Simulation summary

[transition-state theory on ωB97M-V//r2SCAN+rVV10] Si(100)-(2×1), with one OH and one H on each dimer, and every OH on the same side of the row, etch step (*Si)2(*SiH)Si(OH) + H2O(g) + H2O(g) → (*Si)2Si(OH)2 + *SiH2 + H2O(g) (H2O breaking the Si-Si dimer bond, with a second H2O as the proton's relay), 1.18 nm² cell (remark: r2SCAN+rVV10 missed its lab check on barriers; a higher saddle may lie on the way): log10 of the surface reaction rate constant in s⁻¹ at 25 °C, from the adsorbed state = -15.2, log10 of the surface reaction rate constant in s⁻¹ at 250 °C, from the adsorbed state = -3.6, log10 of the surface reaction rate constant in s⁻¹ at 600 °C, from the adsorbed state = 2.5
[transition-state theory on rev-vdW-DF2//r2SCAN+rVV10] hydrogen-passivated silicon (001) 2×1 surface having SB steps without rebonded edge atoms, reaction H* + H* → H2(g) (recombinative desorption) at two neighbouring atoms of a step's edge (Si-H and Ge-H), slab model with a 4.73 nm² lateral cell (remark: r2SCAN+rVV10 missed its lab check on barriers; a spin crossing wasn't calculated; a state with two lone dangling bonds may have a lower, spin-polarized form): log10 of the rate coefficient for crossing the barrier, in s⁻¹, at 400 °C = 0.1, log10 of the rate coefficient for crossing the barrier, in s⁻¹, at 600 °C = 3.4, log10 of the rate coefficient for crossing the barrier, in s⁻¹, at 800 °C = 5.4, log10 of the rate coefficient for crossing the barrier, in s⁻¹, at 1000 °C = 6.9
[transition-state theory on r2SCAN+rVV10] alpha-cristobalite SiO2 (101) surface, single silanol coverage 4.9 /nm², reaction O-Mo(NtBu)2(NMe2)* + H2O → O-Mo(NtBu)(NHtBu)(NMe2)(OH)* (addition across a double bond; following O-H* + Mo(NtBu)2(NMe2)2 → O-Mo(NtBu)2(NMe2)* + HNMe2; the grafted Mo is bonded to one O of the surface), slab model with a 1.63 nm² lateral cell (remark: not checked against measurements): log10 of the surface reaction rate constant in s⁻¹, starting from the adsorbed state, at 300 °C = 4.0, log10 of the surface reaction rate constant in s⁻¹, starting from the adsorbed state, at 400 °C = 5.0